orthorhombic MgZn2O3 [Imm2] by r²SCAN -> shear modulus 44.0 GPa, Young's modulus 120 GPa, Poisson ratio 0.36, density 4.76 g/cm³, hydrostatic bulk modulus 141 GPa, universal anisotropy index 2.2